Q: What does r2SCAN give for RuAl (CsCl prototype), Σ5 (310)[001] symmetric tilt GB, Mg on Ru site (replacing Ru at the most compressed boundary site, coverage of one solute atom per 0.84 nm²) (remark: not checked against measurements)?
A: The segregation energy from a substitutional site in bulk RuAl (negative if bound) is 0.99 eV.

Task: estimate the rev-vdW-DF2 result for SiH3SiH2 on the (111) surface of molybdenum (remark: some starts fell apart, so it may be short-lived).
Answer: net Bader charge on the adsorbate -0.68 e, work function change on adsorption (one adsorbate per 1.2 nm²) 0.00 eV and highest harmonic wavenumber of the adsorbate 2144 cm-1

Task: estimate the PBE0-D3(BJ) result for the gas-phase reaction Sc(Me-amd)3 → Sc(Me-amd)2(CH3) + CH3NCNCH3 (Me-amd: N,N'-dimethylacetamidinate) (remark: not checked against measurements).
Answer: reaction enthalpy at 298 K 275.4 kJ/mol and reaction entropy at 298 K and 1 bar 208 J/(mol K)

Q: What does ωB97M-V//ωB97X-D3(BJ) give for electron-attachment-induced dissociation of gaseous LuS into S⁻ and a neutral lutetium atom (remark: not checked against measurements; includes a large, rough spin-orbit shift; an atom's spin-orbit lowering may be too small)?
A: The thermochemical threshold energy at 0 K is 2.86 eV.

Q: What does r2SCAN+rVV10 give for ZrO2, polar orthorhombic phase (Pca21) ((101) film, εxx = εyy = -2%) (remark: not checked against measurements)?
A: The lattice constant a is 5.269 Å, the lattice constant b is 4.960 Å and the lattice constant c is 5.076 Å.

Q: What does r2SCAN give for bulk GaAs (F-43m) in which 3.7% of the gallium sites are occupied by silicon (impurity density 8.1×10²⁰ cm⁻³) (neutral dopants arranged periodically, fixed undoped r2SCAN cell, without spin-orbit interaction) (remark: the same calculation in HSE06 missed its lab check; the sampled k-points may miss some valleys)?
A: The rise of the absorption edge (undoped host with as many electrons in jellium) is 0.814 eV, the optical effective mass (undoped host with as many electrons in jellium) is 0.204 m_e and the unscreened plasma energy (undoped host with as many electrons in jellium) is 2.35 eV.

Task: estimate the r2SCAN+rVV10 result for a full inhibitor layer of 1,2-ethanedithiol (bound by ethanedithiol → C2H5S2* + ½ H2) on TiN(100) (clean surface) (A = 1.78 nm², θ = 3.4 molecules nm⁻²).
Answer: mean length of the S-Ti bonds to the surface 2.58 Å, mean Bader charge of a molecule's largest adsorbed fragment -0.60 e and change in the cell's dipole moment from the uninhibited surface (positive if its positive end points outward) -0.34 e Å

Task: estimate the PBE0-D3(BJ)//ωB97X-D3(BJ) result for gaseous Ge(NMe2)3 (name: tris(dimethylamido)germanium) (remark: not checked against measurements).
Answer: vertical ionization energy 6.28 eV, adiabatic ionization energy 5.65 eV, vertical electron affinity 0.72 eV, adiabatic electron affinity 1.69 eV and anion vertical detachment energy 2.28 eV

Task: estimate the HSE06 result for an extra H atom at an interstitial site in an amorphous Al2O3 stack between TiN(001) electrodes, O-enriched by 5.2 per nm² (8.4 Å from the electrode's outer plane at interface 1, in the amorphous Al2O3, 8.6×10¹³ per cm²) (remark: one site in one model; a lone defect's would differ; only one void was searched; not checked against measurements).
Answer: formation energy at the electrode's Fermi level (against H2 molecules) -0.26 eV

Q: What does ωB97M-V//r2SCAN+rVV10 give for the reaction O-AlMeCl* + H2O → O-AlCl(OH)* + CH4 (co-reactant's ligand exchange; following O-H* + AlMe2Cl → O-AlMeCl* + CH4; the grafted Al is bonded to one O and one OH of the surface) on amorphous InGaZnO4 with 6.9 OH groups per square nanometer (1.16 nm² surface cell) (remark: r2SCAN+rVV10 missed its lab check on barriers; a higher saddle may lie on the way; one patch of a glass that a learned potential made; other bonds change too; the barrier may be largely the molecule's release from another site)?
A: The activation barrier (from the adsorbed state) is 1.27 eV, the transition-state energy (relative to the separated reactants) is 0.36 eV, the reverse barrier (from the adsorbed products) is 2.09 eV and the overall barrier (largest rise from any state to a later one, desorption included) is 1.43 eV.

Q: What does r2SCAN+rVV10 give for the band of the torsion of OH bonded to Hf (mixed with the Hf-O stretch of OH bonded to Hf; one mode per cell) at the reacting site before the step OH* + EtSH → SEt* + H2O on hydroxylated monoclinic HfO2(-111) with terminal and bridging OH densities of 2.3 and 2.3 nm⁻² respectively (cell area 1.3 nm²) (remark: such values missed their lab check in r2SCAN+rVV10)?
A: The harmonic wavenumber is 534 cm-1.

Q: What does DD-RSH-CAM give for an interstitial nickel atom in GaN (remark: a lower state may be missing; this method missed its lab check on levels)?
A: The zero phonon line (hole capture at charge +1) is 2.47 eV, the relaxation energy (hole capture at charge +1) is 0.87 eV, the mean phonon energy (hole capture at charge +1) is 64 meV, the lower bound on the Huang Rhys factor (hole capture at charge +1) is 13.5, the classical barrier to nonradiative capture (hole capture at charge +1) is 0.75 eV and the emission peak if radiative (hole capture at charge +1) is 1.61 eV.

Task: estimate the transition-state theory on rev-vdW-DF2//r2SCAN+rVV10 result for the reaction H* + H* → H2(g) (recombinative desorption) at two bonded surface atoms (Ga-H and P-H) on otherwise clean In0.5Ga0.5P(110) (1.36 nm² cell) (remark: r2SCAN+rVV10 missed its lab check on barriers; a higher saddle may lie on the way; one random arrangement of the alloy).
Answer: log10 of the rate constant of crossing the barrier in s⁻¹ (400 °C) 2.2, log10 of the rate constant of crossing the barrier in s⁻¹ (550 °C) 4.2 and log10 of the rate constant of crossing the barrier in s⁻¹ (700 °C) 5.6

Task: estimate the transition-state theory on r2SCAN+rVV10 (no better than guessing on published processes) result for the initial uptake of HfCl4 after the inhibitor butanethiol (100 Pa; a layer with a one-molecule gap in each cell wherever it stays) on wurtzite CoO(0001) with 5.7 bridging OH per nm² (a model of cobalt's native oxide) versus amorphous SiO2 with 4.1 OH per nm² (10 Pa precursor partial pressure) (remark: this method missed its lab check on sticking probabilities; first steps on ideal surfaces, not a film's selectivity; one patch of a glass that a learned potential made; the slab has a lower form; this approach missed its lab check on selectivity; uptake on oxidised Co is rough).
Answer: log10 of the uptake rate on oxidised Co over that on SiO2 (150 °C) -7.7, log10 of the uptake rate on oxidised Co over that on SiO2 (250 °C) -7.1 and log10 of the uptake rate on oxidised Co over that on SiO2 (350 °C) -6.6

Task: estimate the PBEsol ΔSCF on r2SCAN+rVV10 geometries result for a Cl atom (bonded to Si of the surface) of reacted BCl3 (split into BCl2HO (with OH from the slab, with no bond to the surface) and Cl (on Si)) on (2×1)-reconstructed Si(100) surface with one Si–OH and one Si–H per dimer, all Si–OH on the same side of the row (areal coverage of 0.85 per square nanometer) (remark: its lab check passed, but had no case like this; other products may be lower).
Answer: core-level Cl 2p3/2 binding energy (from the vacuum level of the adsorbate-free surface, calibrated to one measured line) 203.56 eV

Q: What does rev-vdW-DF2 give for atomic Br adsorbed on N-terminated ε-TaN(10-11) (remark: this method missed its lab check on binding energies)?
A: The harmonic free energy of adsorption at 10 Pa (200 °C) is -3.31 eV, the harmonic free energy of adsorption at 10 Pa (300 °C) is -3.10 eV and the harmonic free energy of adsorption at 10 Pa (400 °C) is -2.90 eV.